Calculated properties

stannite Cu2ZnSiTe4 [#121] was studied in GGA-PBEsol, where its theoretical minimum direct band gap equals 0.257 eV. When it is measured, the band gap is 1.47 eV (stannite, 300 K, direct).
Ti2Pt2S3Se5 [#6] (uniaxial strain ε = +2.25% along [001]) was studied in r²SCAN+D3(BJ) (remark: doubtful: the gap is so narrow that the bands may be crossed or inverted), where its theoretical minimum direct band gap equals 0.117 eV.